Calculated properties

compound; space group; case; theory; remark; surface energy [J m-2]
(10-10) Rh2BiSb surface; #187; -; r²SCAN+rVV10; -; 1.18
(40-1) Th3Pd2Si4 surface; #12; -; DFT (r2SCAN); -; 1.43
(20-23) Ta2V3Si surface; #194; -; DFT-PBEsol; -; 2.96
(114) AgCuZnSnTe4 surface; #82; -; r²SCAN+rVV10; may be polar; 0.52
(121) CdInAlS4 surface; #82; -; r²SCAN+rVV10; -; 0.71
(010) B-tantala surface; -; -; DFT (r2SCAN); -; 1.17
(102) CuHg2AlS4 surface; #82; -; DFT (r2SCAN); -; 0.44
(100) Mg6SiO8 surface; #225; -; DFT (r2SCAN); -; 1.04
(11-20) Ir3AsSe7 surface; #146; -; r²SCAN+rVV10; may be polar; 1.42
(100) LiNb7O12 surface; #14; -; DFT (r2SCAN); -; 1.36
FeSn16(BF4)7F28; Cm; (20-1) surface; r²SCAN+rVV10; -; 0.21
Cu16Cd7GeSi8S32; Cm; (100) surface; DFT (r2SCAN); -; 0.25
manganese mononitride (MnN); #216; (111) slab; DFT (r2SCAN); -; 1.23
(131) V3SiC surface; #63; -; DFT (r2SCAN); -; 2.51
(110) KBa4Sb3O surface; #140; -; r²SCAN+rVV10; -; 0.67
(02-1) Mo12CrSi23 surface; #1; -; DFT (r2SCAN); -; 2.04
(310) rutile-type iridium dioxide surface; -; -; r²SCAN+rVV10; -; 2.58
(103) Hg2GeSe4 surface; #82; -; r²SCAN+rVV10; -; 0.48
(210) HfIrGe surface; #62; -; DFT-PBEsol; -; 1.94
(11-23) Ta2V3Os surface; #166; -; DFT (r2SCAN); -; 3.34
(40-1) PdRh2Nb4Te12 surface; #12; -; r²SCAN+rVV10; -; 0.29
(110) Bi2Os2O7 pyrochlore surface; -; -; DFT (r2SCAN); -; 0.94
Gd2Al3; Fdd2; (010) surface; DFT (r2SCAN); -; 1.36
(10-10) Zr2PbC MAX phase surface; -; -; DFT-PBEsol; -; 1.63